Computed values

| Compound | Symmetry | Method | Remark | Result |
|---|---|---|---|---|
| Mg3 Pb4 S7 | R-3m | r²SCAN | - | a-axis lattice constant 3.957 Å; lattice constant c 70.05 Å; density ρ 5.906 g cm⁻³; mean NN distance 2.807 Å; min. S–1NN distance 2.669 Å; maximum first-shell S–neighbour separation r_max 2.966 Å |
| Cr1 Hf5 N6 | C2/m | PBEsol | not the ground state; doubtful | total magnetic moment per atom 0.20 μ_B/atom |
| H1 I3 | P2₁/m | HSE06+D3(BJ) | - | theoretical band gap 1.27 eV |
| chalcopyrite CdSnP2 | I-42d | r²SCAN | - | average volume per atom 25.5 Å³ per atom |